Simulation summary

film of cubic NaBr(100) on chalcopyrite CuAlTe$_{2}$(110), lattice match 2
functional: r²SCAN+rVV10
work of separation: 0.254 J/m²
shortest distance across: 2.49 Å
interface dipole: -1.67 eV

B1 LiF(100) contacted by rock-salt NbN(100)
functional: r²SCAN+rVV10 with HSE06 band edges
remark: this method failed a lab check: a barrier's change between two metals on one substrate
electron barrier: 4.95 eV
hole barrier: 6.90 eV

tetragonal SnO$_{2}$(100)/monoclinic MgWO$_{4}$(010) heterojunction
functional: r²SCAN+rVV10 with HSE06 band edges
valence offset (film less substrate): -0.263 eV
conduction offset (film less substrate): -2.22 eV

trigonal AlPO$_{4}$(0001)/trigonal GaPO$_{4}$(0001) heterojunction
functional: r²SCAN+rVV10 with HSE06 band edges
valence offset (film less substrate): -0.00575 eV
conduction offset (film less substrate): 1.12 eV

film of cubic NaCl(100) on palmierite-type Ba$_{3}$V$_{2}$O$_{8}$(01$\bar{1}$2)
functional: r²SCAN+rVV10
work of separation: 0.463 J/m²
shortest distance across: 2.30 Å
interface dipole: 0.698 eV

YZr$_{8}$Al$_{3}$ (P4/mmm), partner: MgO(001)
functional: DFT (r2SCAN)
work of adhesion to MgO(001) by r2SCAN: 1.71 J/m²

VW$_{4}$B$_{3}$ (I4/mcm), partner: Cu(001)
functional: DFT (PBEsol)
work of adhesion to Cu(001) by PBEsol: 4.40 J/m²

NiGe–Si(110) interface
functional: r²SCAN with HSE06 band edges
electron barrier: 0.570 eV
hole barrier: 0.549 eV

Ru(10$\bar{1}$1)/ML PbI$_{2}$ contact
functional: r²SCAN+rVV10
remark: the sheet didn't stay whole
unrelaxed work of separation: 1.72 J/m²
spacing: 2.28 Å
work function of the contact: 5.05 eV
change of vacuum level on adding the sheet: -0.274 eV

cubic MgS(100)/tetragonal BaO$_{2}$(001) heterojunction
functional: r²SCAN+rVV10 with HSE06 band edges
valence offset (film less substrate): 1.21 eV
conduction offset (film less substrate): 1.18 eV

orthorhombic SrSnO$_{3}$(010) contacted by orthorhombic Cr$_{3}$C$_{2}$(100)
functional: r²SCAN+rVV10 with HSE06 band edges
remark: this method failed a lab check: a barrier's change between two metals on one substrate
electron barrier: 0.0175 eV
hole barrier: 3.56 eV

a-Al$_{2}$O$_{3}$/IrLa interface
functional: DFT (r2SCAN)
remark: a learned potential made the glass
work function of the parted electrode: 2.50 eV
unrelaxed work of separation: 2.22 J/m²